Computed values

[DFT (r2SCAN)] LaRhGa5 (P4/mmm): ε1 at 633 nm = -2.6, Im(ε) at 633 nm = 24
[DFT (r2SCAN)] Ga2MgSrSi (Imm2): ε1 at 633 nm = 10, Im(ε) at 633 nm = 21